formula; space group; case; functional; remark; formation energy [eV]
type-VIII clathrate elemental silicon; -; neutral single vacancy (site 4 of 4), 46-site supercell, all Δμ = 0 relative to the elemental phases; SevenNet-0 (machine-learned potential); -; 1.76
antimony(III) iodide (SbI₃); P-31m; neutral interstitial Li atom, supercell size: 24 atoms, chemical potential limit: I-rich; PBE+D3(BJ); -; -1.07
Pb₃S₂Se; Immm; neutral Se monovacancy, 30-site supercell, all Δμ = 0 relative to the elemental phases; r²SCAN+rVV10; doubtful: it includes the strain energy of another functional's geometry; 2.19
VRe2TaO8; Cmmm; neutral V-on-Re antisite, 24-atom cell, from the pure elements; DFT (LDA); doubtful: it includes the strain energy of another functional's geometry; -2.74
GeSiN₂O; Cm; neutral O monovacancy (next to 2 Ge), 30-site supercell, all Δμ = 0 relative to the elemental phases; PBE+D3(BJ); doubtful: it includes the strain energy of another functional's geometry; 2.99
ordered Ge₀.₆₂₅Si₀.₃₇₅; P3m1; neutral Ge monovacancy (site 3 of 5), supercell size: 32 atoms, chemical potential limit: Ge-rich; PET-OMat-S (machine-learned potential); -; 2.55
Nb₂TaN₃; P-6m2; neutral Ta monovacancy, 24-site supercell, all Δμ = 0 relative to the elemental phases; DFT-r2SCAN; doubtful: it includes the strain energy of another functional's geometry; 4.06
MoWSSe₃; P3m1; neutral Se monovacancy (site 2 of 3), 24-site supercell, all Δμ = 0 relative to the elemental phases; MACE-MPA-0+D3(BJ) (machine-learned potential); -; 2.80
high-pressure rhombohedral KO₃Cl; -; neutral Cl monovacancy, 45-site supercell, all Δμ = 0 relative to the elemental phases; DFT-PBEsol; -; 1.57
MoWGe₂Si₂; C2/m; neutral Mo monovacancy, 36-site supercell, all Δμ = 0 relative to the elemental phases; PET-OMat-S (machine-learned potential); -; 3.33
Sn2Si3Ge5; Cm; neutral Ge-on-Si antisite (site 1 of 2), 30-atom cell, from the pure elements; DFT-r2SCAN; -; -0.03
Sn₂Si₃C₄Ge; Cm; neutral C on the Si site (next to 4 C), 30-site supercell, all Δμ = 0 relative to the elemental phases; WC; doubtful: it includes the strain energy of another functional's geometry; 4.87
SnGeSi₂O₈; C2; neutral O monovacancy (site 3 of 4), 24-site supercell, all Δμ = 0 relative to the elemental phases; DFT-r2SCAN; -; 4.21
GaIn₃Se₂S₂; R3m; neutral S monovacancy (site 2 of 2), 32-site supercell, all Δμ = 0 relative to the elemental phases; PBE+D3(BJ); -; 2.55
indium sulphide (In₂S₃); R-3c; neutral interstitial Cu atom, supercell size: 30 atoms, chemical potential limit: In-rich; DFT-PBEsol; -; 1.09
ordered Cs₀.₅K₀.₅Cl; P2₁/m; neutral Cl monovacancy (7-fold site), 32-site supercell, all Δμ = 0 relative to the elemental phases; MACE-MPA-0 (machine-learned potential); -; 3.23
Na2AgBi3S6; P-1; neutral Bi-on-Na antisite, 24-atom cell, from the pure elements; PET-OMat-S (machine-learned potential); -; 2.84
PbSiGe₂; P3m1; neutral Ge monovacancy (next to 1 Pb and 3 Si), 32-site supercell, all Δμ = 0 relative to the elemental phases; LAK; doubtful: it includes the strain energy of another functional's geometry; 0.37
HgBa; Pm-3m; neutral Hg monovacancy, supercell size: 32 atoms, chemical potential limit: Ba-rich; SevenNet-0 (machine-learned potential); -; -0.12
Cu₂Ru₄Ta₃Ti₃; P-3m1; neutral Ru monovacancy (8-fold site), 36-site supercell, all Δμ = 0 relative to the elemental phases; DFT-r2SCAN; -; 2.54
GeSi₁₁; Cm; neutral Si monovacancy (site 3 of 11), supercell size: 36 atoms, chemical potential limit: Si-rich; DFT-PBE; doubtful: it includes the strain energy of another functional's geometry; 3.14
rock-salt RbF; Fm-3m; neutral F vacancy, 32-atom cell, Rb-rich; r²SCAN+rVV10; doubtful: it includes the strain energy of another functional's geometry; 0.48
ordered Ge₀.₅Si₀.₅O₂; Pmmm; neutral Si monovacancy (site 1 of 2), 36-site supercell, all Δμ = 0 relative to the elemental phases; SevenNet-l3i5 (machine-learned potential); -; 13.86
TiHfCN; R-3m; neutral C interstitial, 32-atom cell, from the pure elements; DFT-PBE; doubtful: it includes the strain energy of another functional's geometry; 5.16